With HISS+SOC, we obtain for US2Cl2 in R-3m a harmonic mean of the directional hole effective masses of 2.124 mₑ.

With r2SCAN+rVV10+SOC, we obtain for Fr2PdH6 in Fm-3m a harmonic mean of the directional hole effective masses of 1.424 mₑ.

With LDA, we obtain for Li6Ba4TaNbN8 in C2 a harmonic mean of the directional hole effective masses of 1.706 mₑ.

With HSE06, we obtain for KCuC2 in P4/mmm a harmonic mean of the directional hole effective masses of 1.049 mₑ.

Calculations on Mg2CdS2Se in Cmc21 with OFR2 yield a harmonic mean of the directional hole effective masses of 0.653 mₑ.

With vdW-DF-cx, we obtain for GaAl2PSb2 in Imm2 a harmonic mean of the directional hole effective masses of 0.162 mₑ.

With rVV10, we obtain for an atomically thin sheet of Bi2Sb4Se4Te5 in Cm (1L) a harmonic mean of the directional hole effective masses of 0.285 mₑ.

Calculations on SrAl2S4 in I422 with r²SCAN yield a harmonic mean of the directional hole effective masses of 1.380 mₑ, a Voigt–Reuss–Hill shear modulus of 25.52 GPa, an E_VRH of 63.17 GPa, an elastic stiffness c11 of 60.11 GPa, an elastic stiffness c12 of 23.82 GPa and an elastic stiffness c13 of 19.86 GPa.

With SG4, we obtain for Cs5Na3Te8 in Cm (remark: doubtful: the cells may differ in a second way, such as a distortion that only some of them made, so their differences needn't come from the stated change) a harmonic mean of the directional hole effective masses of 0.570 mₑ.

Calculations on Pd2TeSeO6 in Cm with optB88-vdW (remark: doubtful) yield a harmonic mean of the directional hole effective masses of 2.258 mₑ.

Calculations on an atomically thin sheet of Mg2Ga2S2Se3 in P-3m1 (1L) with r2SCAN+D3(BJ) yield a harmonic mean of the directional hole effective masses of 0.399 mₑ.

Calculations on PbSnSTe in P21/m with GGA-PBEsol yield a harmonic mean of the directional hole effective masses of 0.114 mₑ.

With r²SCAN, we obtain for Ac4Cu4O4SeS3 in I4mm a harmonic mean of the directional hole effective masses of 0.804 mₑ and a mixing enthalpy with respect to P4/nmm AcCuOS and P4/nmm AcCuOSe of -0.332 meV atom⁻¹.

With GLLB-SC, we obtain for TiP2S6 in R3 a harmonic mean of the directional hole effective masses of 1.425 mₑ.

With HSE06, we obtain for Ba2SbH in P4/nmm a harmonic mean of the directional hole effective masses of 0.358 mₑ.

Calculations on Li2MgZnN2 in R3m with r2SCAN+D4 yield a harmonic mean of the directional hole effective masses of 0.520 mₑ.